First-principles data

Compound, Space group, System, Functional, Remark, Result
m-ZrO₂, -, "Ti–vacancy defect pair (Ti_Zr–v_O), in its lowest form at each charge", hybrid DFT (HSE06), the supercell may bias an open shell's anisotropy; not checked against measurements, "E_f(strained) − E_f(unstrained) for q = +1 at E_F = E_VBM, hydrostatic ΔV/V_0 = -1.5% -73 meV; E_f(strained) − E_f(unstrained) for q = +1 at E_F = E_VBM, hydrostatic ΔV/V_0 = +1.5% 55 meV; formation energy at -2% (001) biaxial strain relative to the unstrained crystal, charge state +1, Fermi level at the valence band maximum -246 meV; formation energy at +2% (001) biaxial strain relative to the unstrained crystal, charge state +1, Fermi level at the valence band maximum 103 meV; ΔE_f (q = +1, E_F = E_VBM) at -1% strain under uniaxial stress along [100] -34 meV; ΔE_f (q = +1, E_F = E_VBM) at +1% strain under uniaxial stress along [100] 29 meV"
zinc-blende GaAs, -, "substitutional Be impurity at the Ga site (Be_Ga), in its lowest form at each charge", hybrid DFT (HSE06), -, "E_f(strained) − E_f(unstrained) for q = -1 at E_F = E_VBM, hydrostatic ΔV/V_0 = -1.5% -92 meV; E_f(strained) − E_f(unstrained) for q = -1 at E_F = E_VBM, hydrostatic ΔV/V_0 = +1.5% 86 meV; formation energy at -2% (001) biaxial strain relative to the unstrained crystal, charge state -1, Fermi level at the valence band maximum -225 meV; formation energy at +2% (001) biaxial strain relative to the unstrained crystal, charge state -1, Fermi level at the valence band maximum -8 meV; ΔE_f (q = -1, E_F = E_VBM) at -1% strain under uniaxial stress along [110] -94 meV; ΔE_f (q = -1, E_F = E_VBM) at +1% strain under uniaxial stress along [110] -1 meV"
HfZrO₄, Pc, "La–N defect pair (La_Zr–N_O), an ordered alloy, in its lowest form at each charge", hybrid DFT (HSE06), the supercell may bias an open shell's anisotropy; a charge isn't stable at this strain; not checked against measurements, "E_f(strained) − E_f(unstrained) for q = +1 at E_F = E_VBM, hydrostatic ΔV/V_0 = -1.5% 357 meV; ΔE_f (q = +1, E_F = E_VBM) at -1% strain under uniaxial stress along [100] 135 meV"
monoclinic HfO₂, -, "Si–W defect pair (Si_Hf–W_Hf), in its lowest form at each charge", hybrid DFT (HSE06), the supercell may bias an open shell's anisotropy; not checked against measurements, "formation energy relative to the unstrained crystal at -1.5% hydrostatic volume strain, defect charge 0 -72 meV; formation energy relative to the unstrained crystal at +1.5% hydrostatic volume strain, defect charge 0 68 meV; formation energy at +2% (001) biaxial strain relative to the unstrained crystal, q = 0 71 meV; formation energy relative to the unstrained crystal at -1% strain under [100] uniaxial stress, defect charge 0 5 meV; formation energy relative to the unstrained crystal at +1% strain under [100] uniaxial stress, defect charge 0 -16 meV"
θ-Al₂O₃, -, "Ga–vacancy defect pair (Ga_Al–v_O), in its lowest form at each charge", hybrid DFT (HSE06), the supercell may bias an open shell's anisotropy; not checked against measurements, "E_f(strained) − E_f(unstrained) for q = -1 at E_F = E_VBM, hydrostatic ΔV/V_0 = -1.5% 49 meV; E_f(strained) − E_f(unstrained) for q = -1 at E_F = E_VBM, hydrostatic ΔV/V_0 = +1.5% -57 meV; formation energy at -2% (001) biaxial strain relative to the unstrained crystal, charge state -1, Fermi level at the valence band maximum -23 meV; ΔE_f (q = -1, E_F = E_VBM) at -1% strain under uniaxial stress along [100] 24 meV; ΔE_f (q = -1, E_F = E_VBM) at +1% strain under uniaxial stress along [100] -28 meV"
4H-SiC, P6₃mc, "As–S defect pair (As_Si–S_C), in its lowest form at each charge", hybrid DFT (HSE06), not checked against measurements, "E_f(strained) − E_f(unstrained) for q = +1 at E_F = E_VBM, hydrostatic ΔV/V_0 = -1.5% 318 meV; E_f(strained) − E_f(unstrained) for q = +1 at E_F = E_VBM, hydrostatic ΔV/V_0 = +1.5% -311 meV; formation energy at -2% (001) biaxial strain relative to the unstrained crystal, charge state +1, Fermi level at the valence band maximum 744 meV; formation energy at +2% (001) biaxial strain relative to the unstrained crystal, charge state +1, Fermi level at the valence band maximum -574 meV; ΔE_form (-1% strain, uniaxial stress ∥ [100], q = +1, E_F at VBM, most stable orientation) 198 meV; ΔE_form (+1% strain, uniaxial stress ∥ [100], q = +1, E_F at VBM, most stable orientation) -97 meV"
rock-salt MgO, -, "Li–Ti defect pair (Li_Mg–Ti_Mg), in its lowest form at each charge", hybrid DFT (HSE06), the supercell may bias an open shell's anisotropy; not checked against measurements, "formation energy relative to the unstrained crystal at -1.5% hydrostatic volume strain, defect charge 0 9 meV; formation energy relative to the unstrained crystal at +1.5% hydrostatic volume strain, defect charge 0 -10 meV; E_f(ε) − E_f(0) for charge state q = 0, biaxial strain ε = -2% in the (001) plane, most favorable orientation -22 meV; E_f(ε) − E_f(0) for charge state q = 0, biaxial strain ε = +2% in the (001) plane, most favorable orientation -70 meV; ΔE_form (-1% strain, uniaxial stress ∥ [110], q = 0, most stable orientation) -5 meV; ΔE_form (+1% strain, uniaxial stress ∥ [110], q = 0, most stable orientation) -16 meV"
alpha-quartz SiO₂, P3₂21, "Al–S defect pair (Al_Si–S_O), in its lowest form at each charge", hybrid DFT (HSE06), not checked against measurements, "E_f(strained) − E_f(unstrained) for q = -1 at E_F = E_VBM, hydrostatic ΔV/V_0 = -1.5% 94 meV; E_f(strained) − E_f(unstrained) for q = -1 at E_F = E_VBM, hydrostatic ΔV/V_0 = +1.5% -92 meV; formation energy at -2% (001) biaxial strain relative to the unstrained crystal, charge state -1, Fermi level at the valence band maximum 254 meV; formation energy at +2% (001) biaxial strain relative to the unstrained crystal, charge state -1, Fermi level at the valence band maximum -252 meV; ΔE_form (-1% strain, uniaxial stress ∥ [100], q = -1, E_F at VBM, most stable orientation) 34 meV; ΔE_form (+1% strain, uniaxial stress ∥ [100], q = -1, E_F at VBM, most stable orientation) -98 meV"
rock-salt TiC, Fm-3m, substitutional P impurity at the Ti site (P_Ti), DFT (PBEsol), not checked against measurements, formation energy change ΔE_form for a -1.5% hydrostatic change in cell volume -75 meV; formation energy change ΔE_form for a +1.5% hydrostatic change in cell volume 67 meV; ΔE_f at -2% biaxial strain in the (001) plane -208 meV; ΔE_f at +2% biaxial strain in the (001) plane 81 meV; formation energy relative to the unstrained crystal at -1% strain under [100] uniaxial stress -39 meV; formation energy relative to the unstrained crystal at +1% strain under [100] uniaxial stress 22 meV
monoclinic Ga₂O₃, -, "Cl–Zn defect pair (Cl_O–Zn_Ga), in its lowest form at each charge", hybrid DFT (HSE06), the supercell may bias an open shell's anisotropy; not checked against measurements, "E_f(strained) − E_f(unstrained) for q = +1 at E_F = E_VBM, hydrostatic ΔV/V_0 = -1.5% 225 meV; E_f(strained) − E_f(unstrained) for q = +1 at E_F = E_VBM, hydrostatic ΔV/V_0 = +1.5% -221 meV; formation energy at +2% (001) biaxial strain relative to the unstrained crystal, charge state +1, Fermi level at the valence band maximum -367 meV; ΔE_f (q = +1, E_F = E_VBM) at -1% strain under uniaxial stress along [100] 63 meV; ΔE_f (q = +1, E_F = E_VBM) at +1% strain under uniaxial stress along [100] -62 meV"
α-quartz GeO₂, P3₁21, "Al–P defect pair (Al_Ge–P_Ge), in its lowest form at each charge", hybrid DFT (HSE06), the supercell may bias an open shell's anisotropy; not checked against measurements, "E_f(strained) − E_f(unstrained) for q = +1 at E_F = E_VBM, hydrostatic ΔV/V_0 = -1.5% -26 meV; E_f(strained) − E_f(unstrained) for q = +1 at E_F = E_VBM, hydrostatic ΔV/V_0 = +1.5% 25 meV; formation energy at -2% (001) biaxial strain relative to the unstrained crystal, charge state +1, Fermi level at the valence band maximum -33 meV; formation energy at +2% (001) biaxial strain relative to the unstrained crystal, charge state +1, Fermi level at the valence band maximum 51 meV; ΔE_form (-1% strain, uniaxial stress ∥ [100], q = +1, E_F at VBM, most stable orientation) -22 meV; ΔE_form (+1% strain, uniaxial stress ∥ [100], q = +1, E_F at VBM, most stable orientation) -2 meV"
α-Ge, -, "In–Li defect pair (In_Ge–Liᵢ), in its lowest form at each charge", hybrid DFT (HSE06), -, "formation energy relative to the unstrained crystal at -1.5% hydrostatic volume strain, defect charge 0 120 meV; formation energy relative to the unstrained crystal at +1.5% hydrostatic volume strain, defect charge 0 -117 meV; E_f(ε) − E_f(0) for charge state q = 0, biaxial strain ε = -2% in the (001) plane, most favorable orientation 210 meV; E_f(ε) − E_f(0) for charge state q = 0, biaxial strain ε = +2% in the (001) plane, most favorable orientation -203 meV; ΔE_form (-1% strain, uniaxial stress ∥ [110], q = 0, most stable orientation) 44 meV; ΔE_form (+1% strain, uniaxial stress ∥ [110], q = 0, most stable orientation) -57 meV"
c-Si, -, "Se–H defect pair (Se_Si–Hᵢ), in its lowest form at each charge", hybrid DFT (HSE06), -, "E_f(strained) − E_f(unstrained) for q = +1 at E_F = E_VBM, hydrostatic ΔV/V_0 = -1.5% 84 meV; E_f(strained) − E_f(unstrained) for q = +1 at E_F = E_VBM, hydrostatic ΔV/V_0 = +1.5% -84 meV; change in defect formation energy at -2% biaxial strain in the (001) plane, most favorable orientation, charge state +1, Fermi level at the VBM 222 meV; change in defect formation energy at +2% biaxial strain in the (001) plane, most favorable orientation, charge state +1, Fermi level at the VBM 14 meV; ΔE_form (-1% strain, uniaxial stress ∥ [110], q = +1, E_F at VBM, most stable orientation) 88 meV; ΔE_form (+1% strain, uniaxial stress ∥ [110], q = +1, E_F at VBM, most stable orientation) -14 meV"
cubic BAs, F-43m, "substitutional Ti impurity at the B site (Ti_B), in its lowest form at each charge", hybrid DFT (HSE06), not checked against measurements, "E_f(strained) − E_f(unstrained) for q = -1 at E_F = E_VBM, hydrostatic ΔV/V_0 = -1.5% 286 meV; E_f(strained) − E_f(unstrained) for q = -1 at E_F = E_VBM, hydrostatic ΔV/V_0 = +1.5% -280 meV; change in defect formation energy at -2% biaxial strain in the (001) plane, most favorable orientation, charge state -1, Fermi level at the VBM 441 meV; change in defect formation energy at +2% biaxial strain in the (001) plane, most favorable orientation, charge state -1, Fermi level at the VBM -784 meV; ΔE_form (-1% strain, uniaxial stress ∥ [110], q = -1, E_F at VBM, most stable orientation) 65 meV; ΔE_form (+1% strain, uniaxial stress ∥ [110], q = -1, E_F at VBM, most stable orientation) -193 meV"
hexagonal La2O3, P-3m1, "Y on La's site next to a vacancy of O, in its lowest form at each charge", hybrid DFT (HSE06), not checked against measurements, "E_f(strained) − E_f(unstrained) for q = +2 at E_F = E_VBM, hydrostatic ΔV/V_0 = -1.5% -26 meV; E_f(strained) − E_f(unstrained) for q = +2 at E_F = E_VBM, hydrostatic ΔV/V_0 = +1.5% 8 meV; formation energy at -2% (001) biaxial strain relative to the unstrained crystal, charge state +2, Fermi level at the valence band maximum -142 meV; formation energy at +2% (001) biaxial strain relative to the unstrained crystal, charge state +2, Fermi level at the valence band maximum 233 meV; ΔE_form (-1% strain, uniaxial stress ∥ [100], q = +2, E_F at VBM, most stable orientation) 43 meV; ΔE_form (+1% strain, uniaxial stress ∥ [100], q = +2, E_F at VBM, most stable orientation) 39 meV"
rutile SnO₂, -, "Ta–vacancy defect pair (Ta_Sn–v_Sn), in its lowest form at each charge", hybrid DFT (HSE06), not checked against measurements, "E_f(strained) − E_f(unstrained) for q = -3 at E_F = E_VBM, hydrostatic ΔV/V_0 = -1.5% 142 meV; E_f(strained) − E_f(unstrained) for q = -3 at E_F = E_VBM, hydrostatic ΔV/V_0 = +1.5% -164 meV; formation energy at -2% (001) biaxial strain relative to the unstrained crystal, charge state -3, Fermi level at the valence band maximum 335 meV; formation energy at +2% (001) biaxial strain relative to the unstrained crystal, charge state -3, Fermi level at the valence band maximum -396 meV; ΔE_form (-1% strain, uniaxial stress ∥ [100], q = -3, E_F at VBM, most stable orientation) 43 meV; ΔE_form (+1% strain, uniaxial stress ∥ [100], q = -3, E_F at VBM, most stable orientation) -35 meV"
wurtzite GaN, P63mc, "Cd on Ga's site next to Sn on Ga's site, in its lowest form at each charge", hybrid DFT (HSE06), not checked against measurements, "formation energy relative to the unstrained crystal at -1.5% hydrostatic volume strain, defect charge 0 278 meV; formation energy relative to the unstrained crystal at +1.5% hydrostatic volume strain, defect charge 0 -269 meV; formation energy at -2% (001) biaxial strain relative to the unstrained crystal, q = 0 579 meV; formation energy at +2% (001) biaxial strain relative to the unstrained crystal, q = 0 -566 meV; ΔE_form (-1% strain, uniaxial stress ∥ [100], q = 0, most stable orientation) 95 meV; ΔE_form (+1% strain, uniaxial stress ∥ [100], q = 0, most stable orientation) -102 meV"
w-AlN, -, "Ca–Ca defect pair (Ca_Al–Ca_Al), in its lowest form at each charge", hybrid DFT (HSE06), not checked against measurements, "E_f(strained) − E_f(unstrained) for q = -1 at E_F = E_VBM, hydrostatic ΔV/V_0 = -1.5% 494 meV; E_f(strained) − E_f(unstrained) for q = -1 at E_F = E_VBM, hydrostatic ΔV/V_0 = +1.5% -487 meV; formation energy at -2% (001) biaxial strain relative to the unstrained crystal, charge state -1, Fermi level at the valence band maximum 1351 meV; formation energy at +2% (001) biaxial strain relative to the unstrained crystal, charge state -1, Fermi level at the valence band maximum -1439 meV; ΔE_form (-1% strain, uniaxial stress ∥ [100], q = -1, E_F at VBM, most stable orientation) 240 meV; ΔE_form (+1% strain, uniaxial stress ∥ [100], q = -1, E_F at VBM, most stable orientation) -267 meV"
zinc-blende ZnSe, F-43m, "Cl–In defect pair (Cl_Se–In_Zn), in its lowest form at each charge", hybrid DFT (HSE06), the pair may not be bound; not checked against measurements, "E_f(strained) − E_f(unstrained) for q = +2 at E_F = E_VBM, hydrostatic ΔV/V_0 = -1.5% 137 meV; E_f(strained) − E_f(unstrained) for q = +2 at E_F = E_VBM, hydrostatic ΔV/V_0 = +1.5% -137 meV; change in defect formation energy at -2% biaxial strain in the (001) plane, most favorable orientation, charge state +2, Fermi level at the VBM 263 meV; change in defect formation energy at +2% biaxial strain in the (001) plane, most favorable orientation, charge state +2, Fermi level at the VBM 30 meV; ΔE_form (-1% strain, uniaxial stress ∥ [110], q = +2, E_F at VBM, most stable orientation) 124 meV; ΔE_form (+1% strain, uniaxial stress ∥ [110], q = +2, E_F at VBM, most stable orientation) 7 meV"
sinoite (Si₂N₂O), -, "Al–B defect pair (Al_Si–B_Si), in its lowest form at each charge", hybrid DFT (HSE06), the supercell may bias an open shell's anisotropy; not checked against measurements, "formation energy relative to the unstrained crystal at -1.5% hydrostatic volume strain, defect charge 0 -28 meV; formation energy relative to the unstrained crystal at +1.5% hydrostatic volume strain, defect charge 0 26 meV; formation energy at -2% (001) biaxial strain relative to the unstrained crystal, q = 0 -128 meV; formation energy at +2% (001) biaxial strain relative to the unstrained crystal, q = 0 92 meV; formation energy relative to the unstrained crystal at -1% strain under [100] uniaxial stress, defect charge 0 -23 meV; formation energy relative to the unstrained crystal at +1% strain under [100] uniaxial stress, defect charge 0 13 meV"
cubic Y₂O₃, -, "F–Zr defect pair (F_O–Zr_Y), in its lowest form at each charge", hybrid DFT (HSE06), the supercell may bias an open shell's anisotropy; not checked against measurements, "E_f(strained) − E_f(unstrained) for q = +1 at E_F = E_VBM, hydrostatic ΔV/V_0 = -1.5% -34 meV; E_f(strained) − E_f(unstrained) for q = +1 at E_F = E_VBM, hydrostatic ΔV/V_0 = +1.5% 27 meV; change in defect formation energy at -2% biaxial strain in the (001) plane, most favorable orientation, charge state +1, Fermi level at the VBM -31 meV; change in defect formation energy at +2% biaxial strain in the (001) plane, most favorable orientation, charge state +1, Fermi level at the VBM 50 meV; ΔE_form (-1% strain, uniaxial stress ∥ [110], q = +1, E_F at VBM, most stable orientation) -39 meV; ΔE_form (+1% strain, uniaxial stress ∥ [110], q = +1, E_F at VBM, most stable orientation) -12 meV"
cubic BN, F-43m, "C–C defect pair (C_B–C_N), in its lowest form at each charge", hybrid DFT (HSE06), not checked against measurements, "formation energy relative to the unstrained crystal at -1.5% hydrostatic volume strain, defect charge 0 7 meV; formation energy relative to the unstrained crystal at +1.5% hydrostatic volume strain, defect charge 0 -7 meV; E_f(ε) − E_f(0) for charge state q = 0, biaxial strain ε = -2% in the (001) plane, most favorable orientation 18 meV; E_f(ε) − E_f(0) for charge state q = 0, biaxial strain ε = +2% in the (001) plane, most favorable orientation -11 meV; ΔE_form (-1% strain, uniaxial stress ∥ [110], q = 0, most stable orientation) 3 meV; ΔE_form (+1% strain, uniaxial stress ∥ [110], q = 0, most stable orientation) -4 meV"
wurtzite ZnO, -, "Li–S defect pair (Li_Zn–S_O), in its lowest form at each charge", hybrid DFT (HSE06), not checked against measurements, "E_f(strained) − E_f(unstrained) for q = -1 at E_F = E_VBM, hydrostatic ΔV/V_0 = -1.5% 104 meV; E_f(strained) − E_f(unstrained) for q = -1 at E_F = E_VBM, hydrostatic ΔV/V_0 = +1.5% -108 meV; formation energy at -2% (001) biaxial strain relative to the unstrained crystal, charge state -1, Fermi level at the valence band maximum 120 meV; formation energy at +2% (001) biaxial strain relative to the unstrained crystal, charge state -1, Fermi level at the valence band maximum -148 meV; ΔE_form (-1% strain, uniaxial stress ∥ [100], q = -1, E_F at VBM, most stable orientation) -6 meV; ΔE_form (+1% strain, uniaxial stress ∥ [100], q = -1, E_F at VBM, most stable orientation) -39 meV"
ZrSiO4, I41/amd, "F on O's site next to P on Si's site, in its lowest form at each charge", hybrid DFT (HSE06), not checked against measurements, "formation energy relative to the unstrained crystal at -1.5% hydrostatic volume strain, defect charge 0 45 meV; formation energy relative to the unstrained crystal at +1.5% hydrostatic volume strain, defect charge 0 -52 meV; formation energy at -2% (001) biaxial strain relative to the unstrained crystal, q = 0 -29 meV; formation energy at +2% (001) biaxial strain relative to the unstrained crystal, q = 0 8 meV; ΔE_form (-1% strain, uniaxial stress ∥ [100], q = 0, most stable orientation) -19 meV; ΔE_form (+1% strain, uniaxial stress ∥ [100], q = 0, most stable orientation) -15 meV"